Calculated properties

Formula & Space group & System & Theory & Result \\
\hline
YPtSiGe & C2/m & - & r²SCAN & electronic DOS in a window of about ±0.4 eV centered on the Fermi energy 0.293 states/eV per atom \\
Nb$_{6}$PdGa & P$\bar{3}$ & - & GGA-PBEsol & electronic DOS in a window of about ±0.4 eV centered on the Fermi energy 1.014 states/eV per atom; energy relative to the Pm$\bar{3}$ ordering -21.51 meV/atom \\
HfZrTi$_{2}$Si$_{8}$ & Pm & (100) in-plane biaxial strain of -1.6% & LAK & electronic DOS in a window of about ±0.4 eV centered on the Fermi energy 0.257 states/eV per atom \\
Ag4Al3GaTe8 & Cm & -3% uniaxial strain along [001] & AM05 & electronic DOS in a window of about ±0.4 eV centered on the Fermi energy 0.098 states/eV per atom \\
TaCo & Pmma & - & HSE & electronic DOS in a window of about ±0.4 eV centered on the Fermi energy 0.639 states/eV per atom \\
ScSb$_{2}$ & P4/nmm & - & PBEsol+SOC & electronic DOS in a window of about ±0.4 eV centered on the Fermi energy 0.577 states/eV per atom \\
Hf$_{8}$NiAg$_{3}$ & P4/mmm & - & DFT-LDA & electronic DOS in a window of about ±0.4 eV centered on the Fermi energy 0.577 states/eV per atom \\
In2Ga4AsPSb4 & Cm & on the lattice of In2Al4AsPSb4 & r²SCAN & electronic DOS in a window of about ±0.4 eV centered on the Fermi energy 0.073 states/eV per atom \\
SiTe2 & Pa-3 & - & HISS & electronic DOS in a window of about ±0.4 eV centered on the Fermi energy 0.433 states/eV per atom \\
MnBPb & P2$_{1}$/m & up-up-down-down spin configuration & AM05 & electronic DOS in a window of about ±0.4 eV centered on the Fermi energy 0.817 states/eV per atom; maximum site-projected spin moment 2.249 μ_B; E − E(FM start) 72.56 meV per Mn atom \\
Zr4NiPt3Ge4 & Pm & +3% uniaxial strain along [010] & DFT-LDA & electronic DOS in a window of about ±0.4 eV centered on the Fermi energy 0.387 states/eV per atom \\
Ni$_{6}$Ag$_{2}$SnPb$_{11}$ & Pm & - & HSE & electronic DOS in a window of about ±0.4 eV centered on the Fermi energy 0.391 states/eV per atom \\
TiNb$_{3}$Pd$_{12}$ & P$\bar{3}$m1 & with the lattice vectors of Zr$_{3}$TiPd$_{12}$ & HSE & electronic DOS in a window of about ±0.4 eV centered on the Fermi energy 0.669 states/eV per atom \\
Y$_{6}$Cu$_{2}$ZnAg$_{3}$ & I4mm & - & rev-vdW-DF2 & electronic DOS in a window of about ±0.4 eV centered on the Fermi energy 0.837 states/eV per atom \\
VSn$_{2}$TaTe$_{7}$Se & Pm & pressure: 4 GPa & r2SCAN-L & electronic DOS in a window of about ±0.4 eV centered on the Fermi energy 0.499 states/eV per atom \\
Au$_{3}$Cu & P2$_{1}$/m & - & HSE & electronic DOS in a window of about ±0.4 eV centered on the Fermi energy 0.231 states/eV per atom \\